Calculated properties

According to PW6B95-D3(BJ)//ωB97X-D3(BJ), the encounter complex for gas-phase formation of Sc(N(CH3)2)Cl2 and SiH3Cl from ScCl3 and SiH3N(CH3)2 by ligand exchange (multiplicity: singlet) (remark: not checked against measurements) has an enthalpy at 298 K with respect to the infinitely separated reactants of -149.7 kJ mol⁻¹.